[r2SCAN+rVV10] Ta2NbSe2S4 (P3m1, #156): states at the Fermi level = 0.41 per eV per atom
[r2SCAN meta-GGA] CaMg4Si2 (P42/mnm, #136): states at the Fermi level = 0.31 per eV per atom
[r2SCAN meta-GGA] Ir4PdGa5 (P4/mmm, #123): states at the Fermi level = 0.21 per eV per atom
[r2SCAN meta-GGA] Sc3Cu2In3 (P-62m, #189): states at the Fermi level = 0.51 per eV per atom
[r2SCAN+rVV10] Ba2Ag3AuBi4 (P-4m2, #115): states at the Fermi level = 0.34 per eV per atom
[r2SCAN meta-GGA] NbAu8 (I4/mmm, #139): states at the Fermi level = 0.41 per eV per atom
[r2SCAN meta-GGA] ordered CaIrIn0.5Ga1.5 (Cm, #8): states at the Fermi level = 0.49 per eV per atom
[r2SCAN meta-GGA] Mn11Ge8 (Pnma, #62): states at the Fermi level = 0.45 per eV per atom
[r2SCAN meta-GGA] EuIrP (P213, #198): states at the Fermi level = 0.80 per eV per atom
[r2SCAN+rVV10] SrIn2Bi (P4/mmm, #123): states at the Fermi level = 0.42 per eV per atom
[r2SCAN meta-GGA] ThSi2-type YSi2 (I41/amd, #141): states at the Fermi level = 0.41 per eV per atom
[r2SCAN meta-GGA] La5NiGe2 (Pbam, #55): states at the Fermi level = 0.51 per eV per atom
[r2SCAN+rVV10] K7AuH5 (Cmcm, #63): states at the Fermi level = 0.29 per eV per atom
[r2SCAN+U] BaFe2IrO6(O2) (C2/m, #12): states at the Fermi level = 0.070 per eV per atom
[r2SCAN meta-GGA] NbWIr6 (P4/mmm): states at the Fermi level = 0.40 per eV per atom
[r2SCAN meta-GGA] Sr2Pt3AgSb4 (P-4m2, #115): states at the Fermi level = 0.33 per eV per atom
[r2SCAN meta-GGA] Y4HfZn5 (P4/mmm): states at the Fermi level = 0.83 per eV per atom
[r2SCAN meta-GGA] Ca3Ga4Al7 (C2/m, #12): states at the Fermi level = 0.24 per eV per atom
[r2SCAN meta-GGA] Co2ZnGa2 (P4/mbm): states at the Fermi level = 0.25 per eV per atom
[r2SCAN meta-GGA] Y7Ni5In6Ge3 (P-6): states at the Fermi level = 0.36 per eV per atom
[r2SCAN meta-GGA] HfNiCu (I4mm, #107): states at the Fermi level = 0.37 per eV per atom
[r2SCAN meta-GGA] Hf2ZrIn3 (Cmmm, #65): states at the Fermi level = 0.56 per eV per atom
[r2SCAN meta-GGA] Ba3Pd2In3 (Cmcm, #63): states at the Fermi level = 0.68 per eV per atom
[r2SCAN meta-GGA] Nb2CrMn3 (R-3m, #166): states at the Fermi level = 0.84 per eV per atom
[r2SCAN meta-GGA] ordered Ba1.5Sr3.5Ga2 (C2/m, #12): states at the Fermi level = 0.70 per eV per atom
[r2SCAN meta-GGA] BaIrAl3 (Pm-3m, #221): states at the Fermi level = 0.17 per eV per atom
[r2SCAN meta-GGA] LaIrC (P42/mmc, #131): states at the Fermi level = 0.35 per eV per atom
[r2SCAN meta-GGA] La2MgRh4P3 (P-4m2, #115): states at the Fermi level = 0.43 per eV per atom
[r2SCAN meta-GGA] La2IrIn (P4/mmm, #123): states at the Fermi level = 0.65 per eV per atom
[r2SCAN meta-GGA] La12Al5Sn (Immm): states at the Fermi level = 0.86 per eV per atom
[r2SCAN meta-GGA] Ag12GaAl6 (R-3, #148): states at the Fermi level = 0.27 per eV per atom
[r2SCAN meta-GGA] Zr4SiC2S (P-6m2, #187): states at the Fermi level = 0.41 per eV per atom